According to r2SCAN on r2SCAN+rVV10 geometries, Sc_Al–V_N pair at the 180° (21-30) DW in wurtzite-phase AlN (kinked IDB*, kink spacing 2½ cells, migrating by kink motion, charge state +1, defect at fractional coordinates (0.333, 0.667, 0) and (-0.333, 0.333, 0) of the nonpolar parent cell, one defect per 82 Å² of wall) (remark: not checked against measurements; uncorrected for its images' field, which can attract the wall) has a defect binding energy at the domain wall, where positive values favor binding of 0.312 eV and a defect energy offset between the two domains, magnitude of 0.000 eV.
At the LDA on r2SCAN+rVV10 geometries level, Cr_Al at the 180° (21-30) domain wall in wurtzite AlN (IDB* inversion domain boundary, kinks every 2½ unit cells, wall step by motion of these kinks, defect charge 0, 1 defect per 82 Å² of wall) (remark: not checked against measurements; one structure has almost no gap) shows a defect binding energy at the domain wall, where positive values favor binding of 0.231 eV and a defect energy offset between the two domains, magnitude of 0.001 eV.
At the PBEsol on r2SCAN+rVV10 geometries level, Sc in place of Ga at the 180° domain wall on (21-30) in wurtzite GaN (an IDB* with a kink every 2½ cells, whose step moves those kinks, charge 0, one defect per 87 Å² of wall) (remark: not checked against measurements) shows a defect binding energy at the domain wall, where positive values favor binding of 0.129 eV and a defect energy offset between the two domains, magnitude of 0.000 eV.
At the r2SCAN on r2SCAN+rVV10 geometries level, a vacancy of O at the 180° domain wall on (100) in tetragonal PbTiO3 (with a and b clamped to SrTiO3, charge +2, defect at (0.5, 0, 0.5) of the non-polar parent's cell, one defect per 65 Å² of wall) (remark: not checked against measurements; uncorrected for its images' field, which can attract the wall) shows a defect binding energy at the domain wall, where positive values favor binding of 0.237 eV and a defect energy offset between the two domains, magnitude of 0.001 eV.
At the LDA on r2SCAN+rVV10 geometries level, a proton bound to O at the 180° domain wall on (010) in polar orthorhombic (Pca21) HfO2 (with the tetragonal pattern reversed and the polar layers in register, which is locally Pbca, charge +1, defect at (0.25, 0.75, 0.25) of the non-polar parent's cell, 3-fold O site, one defect per 53 Å² of wall) (remark: not checked against measurements; uncorrected for its images' field, which can attract the wall) shows a defect binding energy at the domain wall, where positive values favor binding of 0.012 eV and a defect energy offset between the two domains, magnitude of 0.001 eV.
According to LDA on r2SCAN+rVV10 geometries, substitutional Zr on the Hf site at the 90° head-to-tail (011) domain wall of orthorhombic Pca2_1 HfO2 (twin operation (a,c,b) swapping the b and c axes, q = 0, defect position (0, 0, 0) in the non-polar parent cell, wall area per defect 74 Å²) (remark: not checked against measurements) has a defect binding energy at the domain wall, where positive values favor binding of 0.003 eV and a defect energy offset between the two domains, magnitude of 0.000 eV.
According to r2SCAN+rVV10, In_Al at the 180° (10-10) domain wall in wurtzite AlN (zigzag inversion domain boundary (IDB*), charge state q = 0, one defect per 185 Å² of wall) (remark: not checked against measurements) has a defect binding energy at the domain wall, where positive values favor binding of 0.010 eV and a defect energy offset between the two domains, magnitude of 0.000 eV.
According to PBEsol on r2SCAN+rVV10 geometries, P_N at the 180° (11-20) domain wall in wurtzite AlN (armchair inversion domain boundary, charge state 0, one defect per 107 Å² of wall area) (remark: not checked against measurements) has a defect binding energy at the domain wall, where positive values favor binding of 0.024 eV and a defect energy offset between the two domains, magnitude of 0.000 eV.
At the r2SCAN on r2SCAN+rVV10 geometries level, F substituting for O at the 180° domain wall on (010) in ferroelectric orthorhombic (Pca2_1) HfO2 (3-coordinate O site, defect at (0.25, 0.75, 0.25) of the nonpolar prototype cell, charge state +1, one per 53 Å² of a wall that preserves the tetragonal pattern and polar-layer registry) (remark: not checked against measurements; uncorrected for its images' field, which can attract the wall) shows a defect binding energy at the domain wall, where positive values favor binding of -0.002 eV and a defect energy offset between the two domains, magnitude of 0.008 eV.
According to r2SCAN+rVV10, N in place of O at the 180° domain wall on (100) in polar orthorhombic (Pca21) ZrO2 (with the tetragonal pattern reversed and the polar layers in register, charge -1, defect at (0.25, 0.25, 0.25) of the non-polar parent's cell, 4-fold O site, one defect per 51 Å² of wall) (remark: not checked against measurements; uncorrected for its images' field, which can attract the wall) has a defect binding energy at the domain wall, where positive values favor binding of -0.009 eV and a defect energy offset between the two domains, magnitude of 0.003 eV.
According to r2SCAN on r2SCAN+rVV10 geometries, substitutional La on the Hf site with a paired O vacancy at the 180° domain boundary on the (100) plane in polar Pca2₁ Hf0.5Zr0.5O2 (polar layers in register with no change of tetragonal pattern, alternating cation planes normal to c, complex with q = +1 at (0, 0, 0) and (0.25, -0.25, -0.25) referred to the non-polar parent cell, O site in 3-fold coordination, domain boundary area of 51 Å² per complex) (remark: not checked against measurements; the wall slides freely from some places; the fixed cell favours places midway through a step; the wall is held partway through a step, so it depends on the defects' spacing; uncorrected for its images' field, which can attract the wall) has a defect binding energy at the domain wall, where positive values favor binding of 0.293 eV.
At the LDA on r2SCAN+rVV10 geometries level, Mg in place of Al paired with a vacancy of N at the 180° domain wall on (10-10) in wurtzite AlN (the zigzag inversion boundary IDB*, charge +2, defect at (0.333, 0.667, 0) and (0.333, 0.667, -0.5) of the non-polar parent's cell, one defect per 93 Å² of wall) (remark: not checked against measurements; uncorrected for its images' field, which can attract the wall) shows a defect binding energy at the domain wall, where positive values favor binding of 0.498 eV and a defect energy offset between the two domains, magnitude of 0.178 eV.